With RPBE//rev-vdW-DF2, we obtain for Ru(cyclo[CCHCHCHCH]) adsorbed on Ru(0001) precovered with 3.9 N per nm² (simulation cell of 1.02 nm² in the surface plane) (remark: the same calculation in rev-vdW-DF2 missed its lab check on clean surfaces; the layer rearranges into a higher form than its reference, and a lower one may exist; the search may have missed a lower arrangement of the layer) a formation energy w.r.t. Ru(s) + CH₄(g) + H₂(g) of 7.51 eV.